First-principles data

- gaseous Ru(iPr-fmd)2, iPr-fmd: N,N'-diisopropylformamidinato: ωB97M(2)//PBE0-D3(BJ) energy of the broken-symmetry singlet relative to the triplet 27.5 kJ/mol
- amorphous form of InGaZnO$_4$, Zn atom (with a share of the trapped electrons; neighbours O at 2.05, 2.07 and 2.09 Å; nearest metal Ga at 2.49 Å; 3.54 Å from the defect) at an O vacancy (charge 0; the missing O was bonded to 2 Ga and 1 Zn; nearest metals Ga at 2.3 Å, Zn at 2.7 Å, Ga at 3.1 Å, Ga at 3.2 Å and Zn at 3.5 Å): r2SCAN (remark: such values missed their lab check; a learned potential made the glass; includes a lasting rearrangement of the glass; the sign means little, as η is near 1) quadrupole coupling C_Q of ⁶⁷Zn -20.4 MHz, field-gradient asymmetry η 0.97
- an antiparallel bilayer of CdBr2 on InSe in AbbA BaC stacking, sites lettered from the bottom, anions in capitals, strained to a common lattice: r²SCAN+rVV10 (remark: not checked against measurements) interlayer spacing between the facing atomic planes 3.189 Å, electrostatic potential step (vacuum above minus below) 64.5 mV, interlayer shear mode of rigid layers 12.7 cm-1, interlayer breathing mode of rigid layers 24.9 cm-1, electron transfer from the lower layer to the upper -1.67 ×10¹² cm⁻²
- Ir(111), with a quarter layer of O in fcc hollows (2×2), N atom (bonded to 2 H and N; donating an H bond to O) of intact adsorbed N2H4, coverage 0.98 per nm²: r²SCAN+rVV10 bond length N-H 1.02 Å, bond length N-N 1.44 Å, hydrogen-bond length from H to its acceptor (donated to O) 2.08 Å, height above the adsorbate-free surface's top heavy atom 1.8 Å
- C [Fd-3m], Pt on C's site: HSE06 (remark: not converged with the cell's size; spin-orbit coupling matters here, and is left out; less sure for a partly filled d or f shell; the host's gap may be too narrow) transition level above valence band (0/-1) 3.73 eV, transition level below conduction band (0/-1) 1.57 eV
- amorphous In-Ga-Zn oxide (In:Ga:Zn = 1:3:6), 12 O atoms (those within 4 Å of the defect) at an O vacancy holding one H (charge -1; as H on metal; the missing O was bonded to 1 Ga and 3 Zn; nearest metals Ga at 1.8 Å, Zn at 1.9 Å, Zn at 2.2 Å, Zn at 2.6 Å and Zn at 3.3 Å): r2SCAN (remark: not checked against measurements; a learned potential made the glass; metals trap two of the electrons, and in HSE06 such forms are almost never as stable as charge +1; without the cell's charged background, about 0.2 eV higher per unit of positive charge) mean initial-state O 1s binding-energy shift (relative to the same atoms without the defect) 0.18 eV
- one Ir atom on free-standing monolayer 1H-MoS2 with a vacancy of one Mo and three of its S neighbours (cut from the upper face): rev-vdW-DF2 on r²SCAN+rVV10 geometries (remark: the same calculation in r2SCAN+rVV10 missed its lab check) binding energy (at its deepest site, against the free atom, positive if bound) 8.25 eV, energy relative to an adatom on the pristine sheet (at its deepest site) -4.79 eV
- amorphous In-Ga oxide (In:Ga = 3:1), O atom (bonded to 3 In and 1 Ga; 2.91 Å from the defect) at an O vacancy holding one H (charge +1; as H on metal; the missing O was bonded to 1 In and 2 Ga; nearest metals Ga at 1.8 Å, Ga at 2.2 Å, In at 2.3 Å, In at 3.2 Å and Ga at 3.2 Å): r2SCAN (remark: such values missed their lab check; a learned potential made the glass) quadrupole coupling C_Q of ¹⁷O -1.76 MHz, field-gradient asymmetry η 0.38